Calculated properties

subsurface interstitial H under the stepped Mo(321) surface, 1.8 H atoms/nm², most stable site up to 2.15 Å deep by rev-vdW-DF2 (remark: this method missed its lab check on pure metals) → dissociative absorption energy of gaseous H$_{2}$ per H atom (negative for exothermic uptake) 0.58 eV, energy with respect to surface-adsorbed H 1.33 eV
interstitial carbon just below the Co/Si-terminated (110) surface of CoSi$_{2}$, C areal density 1.2 nm⁻², energetically preferred site in the top 2.15 Å of the solid by r2SCAN+rVV10 on rescaled rev-vdW-DF2 geometries (remark: the same calculation in rev-vdW-DF2 missed its lab check on pure metals) → carbon absorption energy from CH$_{4}$ gas with release of 2 H$_{2}$ to the gas phase (positive = endothermic) 3.09 eV, energy with respect to surface-adsorbed C 0.68 eV
interstitial S atom beneath the tetragonal MoSi$_{2}$(112) surface with Si termination, S areal density 1.2 nm⁻², energetically preferred site in the top 2.15 Å of the solid by rev-vdW-DF2 (remark: this method missed its lab check on pure metals; metastable, as a structure with a displaced host atom lies over 1 eV lower) → absorption energy (μ_S = E(H$_{2}$S) − E(H$_{2}$), gas-phase references, exothermic negative) 3.52 eV, energy with respect to surface-adsorbed S 4.91 eV
interstitial oxygen just below the silicon-terminated (111) surface of NiSi$_{2}$, O areal density 2.0 nm⁻², energetically preferred site in the top 2.58 Å of the solid by r2SCAN+rVV10 on rescaled rev-vdW-DF2 geometries (remark: the same calculation in rev-vdW-DF2 missed its lab check on pure metals) → absorption energy (μ_O = E(H$_{2}$O) − E(H$_{2}$), gas-phase references, exothermic negative) 0.97 eV, energy with respect to surface-adsorbed O 0.91 eV